Calculated properties

Ga3AlPN3 in Pm, uniaxially strained by +1.6% along [100], zero transverse strain by DFT-r2SCAN → avg. NN distance rNN 2.003 angstrom, minimum distance from P to its nearest neighbors 2.217 angstrom, distance from phosphorus to the furthest atom in its first coordination sphere 2.293 angstrom
ThSi2-type yttrium disilicide in I41/amd, +3% (110) biaxial strain, out-of-plane dimension fixed by DFT-r2SCAN → avg. NN distance rNN 2.621 angstrom, minimum distance from Y to its nearest neighbors 3.068 angstrom, distance from yttrium to the furthest atom in its first coordination sphere 3.229 angstrom
BaAuInGe2 in I4mm, in the BaAuAlGe2 lattice by DFT-r2SCAN → avg. NN distance rNN 2.775 angstrom, avg. NN distance at the In site (5 neighbors) 2.730 angstrom
ScGaAlN3 in P3m1, +1% uniaxial strain along [1-100], other dimensions held by DFT-r2SCAN → avg. NN distance rNN 2.113 angstrom, minimum distance from Sc to its nearest neighbors 2.198 angstrom, distance from scandium to the furthest atom in its first coordination sphere 2.207 angstrom
MnAgF6 in R-3 by DFT-PBEsol → avg. NN distance rNN 1.852 angstrom, c 13.96 angstrom, avg. NN distance at the Mn site (6 neighbors) 1.798 angstrom
MgP2 in Pna21, in the HgP2 lattice by DFT-r2SCAN → avg. NN distance rNN 2.293 angstrom, avg. NN distance at the Mg site (4 neighbors) 2.573 angstrom
1T-SnSe2 in P-3m1, +2.25% shear strain between [11-20] and [0001] by HSE06+D3 → avg. NN distance rNN 2.695 angstrom, minimum distance from Se to its nearest neighbors 2.695 angstrom, distance from selenium to the furthest atom in its first coordination sphere 2.703 angstrom
Cs4RbCuO2Te in P4/mmm, in the Cs4RbCuO2Se lattice by DFT-r2SCAN → avg. NN distance rNN 2.647 angstrom, avg. NN distance at the Te site (12 neighbors) 3.965 angstrom
V3GaO8 in Cm, uniaxially strained by -3.6% along [010], zero transverse strain by DFT-r2SCAN → avg. NN distance rNN 1.761 angstrom, minimum distance from O to its nearest neighbors 1.651 angstrom, distance from oxygen to the furthest atom in its first coordination sphere 2.255 angstrom
Ga3AlN3Sb in Cm, in the In3AlN3Sb lattice by DFT-r2SCAN → avg. NN distance rNN 2.067 angstrom, avg. NN distance at the Ga site (3 neighbors) 2.183 angstrom
Sc4As3Se in Cmmm, on the lattice of Sc4Sb3Se by DFT-r2SCAN → avg. NN distance rNN 2.859 angstrom, avg. NN distance at the As site (6 neighbors) 2.872 angstrom
Ti2NiAl3 in P3m1, on the lattice of Ti2AgAl3 by DFT-r2SCAN → avg. NN distance rNN 2.708 angstrom, avg. NN distance at the Ni site (12 neighbors) 2.731 angstrom